Computed values

Crystal	Space group	System	Functional	Result
ZrTiSn	I4/mmm	-	PET-OMat-S (machine-learned potential)	average volume per atom 21.1 Å³/atom
CaGa4	C2/m	(010) surface, 12.1 Å thick	r²SCAN	theoretical electronic band gap 0.00 eV